We ran r²SCAN on a Ga atom (neighbours O at 1.82, 1.85, 1.85 and 1.88 Å; nearest metal Zn at 2.85 Å) in a-InGaZnO$_{4}$ cooled at a rate of 3 × 10¹² K/s (defect-free, quenched sample 5) (remark: not checked against measurements; a learned potential made the glass) and found that its initial-state ΔBE(Ga 1s) vs. the Ga mean in the defect-free film is 0.00 eV.